1. CH3CH(CH2)CH3 detachment step on Al–Rh-terminated RhAl(110) (AlCp(CH3CH(CH2)CH3)2* → AlCp(CH3CH(CH2)CH3)* + CH3CH(CH2)CH3*): harmonic transition-state theory on optB88-vdW//rev-vdW-DF2 (remark: the same calculation in rev-vdW-DF2 missed its lab check on barriers) log₁₀ of the forward rate constant k_f (s⁻¹) at 200 °C 6.0, log₁₀ of the forward rate constant k_f (s⁻¹) at 300 °C 7.0, log₁₀ of the forward rate constant k_f (s⁻¹) at 400 °C 7.8, log10 of the site-normalized backward rate constant in s⁻¹ at unit coverages, 300 °C 6.0, reactive sticking coefficient at 300 °C (log10) 0.0
2. wurtzite GaN (P63mc), Co replacing Ga, charge 0, spin 2, about Cs symmetry, nucleus: Ga with 4 N at 1.94 to 1.96 Å, 3.16 Å from the atom with the most spin: HSE06 (remark: the isotropic part lacks core polarization) isotropic hf interaction constant a of ⁶⁹Ga 5.66 MHz, ⁶⁹Ga anisotropic hyperfine parameter b (A∥ = a + 2b) 1.40 MHz